Crystal & Symmetry & System & experiment & Method & Remark & Result \\
\hline
In₄GaAs₂Sb₃ & Cm, #8 & Pb atom occupying an In lattice site (site 3 of 4), substitution level 1/12 & - & r²SCAN & - & cell length a 14.74 Å; b-axis lattice constant 4.482 Å; lattice parameter c 10.98 Å; mean dopant-site bond length (CN = 4) 2.882 Å; ΔV_atom/V_atom 1.298 % \\
WTi3Si4 & Pmm2 & - & - & GGA-PBE & - & cell length a 2.992 Å; b-axis lattice constant 8.170 Å; lattice parameter c 4.881 Å \\
TaW₂Mo₂N₅ & P6̄m2, #187 & neutral Mo-site vacancy, 40-atom cell, chemical potentials of the pure elements & - & optB86b-vdW & doubtful: it includes the strain energy of another functional's geometry & defect formation energy -0.2 eV \\
D019 Mg₀.₂₅Cd₀.₇₅ & P6₃/mmc, #194 & - & band gap 0 eV (DO_19, a metal, no gap) & GGA-PBEsol & - & theoretical bandgap 0.0 eV \\
NbWMo₂S₈ & P1, #1 & - & - & PBE+D3(BJ) & doubtful & density of states within about 0.4 eV of the Fermi energy 0.234 states/eV per atom \\
Sc₂TiSiO₇ (010) & Cm, #8 & 13.1-Å-thick slab & - & GGA-PBE & - & ionisation energy 6.3 eV \\
body-centered cubic gold & - & substitutional Cd impurity, substitution level 1/32 & - & GGA-PBE & doubtful & density of states within about 0.4 eV of the Fermi energy 0.294 states/eV per atom \\
Ti2HfCN2 & P-3m1 & neutral Hf vacancy, 24-atom cell & - & LAK & - & density of states within about 0.4 eV of the Fermi energy 0.192 states/eV per atom \\
GeSi₂N₄ & Pm, #6 & In atom occupying a Si lattice site (site 1 of 4), substitution level 1/8 & - & GGA-PBE & doubtful: the moment doesn't fit the electron count, so bands are partly filled on this k-mesh & cell spin magnetic moment 0.875 μB; maximum local spin moment 0.183 μB \\
PbSnSe₂ & R3̄m, #166 & - & - & r²SCAN & - & heat of formation -0.5 eV per atom \\
silicon(IV) oxide & - & slab model of the (100) surface, thickness ≈ 10 Å & - & revPBE & - & conduction band minimum below the vacuum level 3.7 eV \\
rock-salt InP & Fm-3m & - & InP (F-43m): formation enthalpy -88.7 kJ/mol (298 K) & LDA & doubtful: it includes the strain energy of another functional's geometry & heat of formation 0.0 eV per atom \\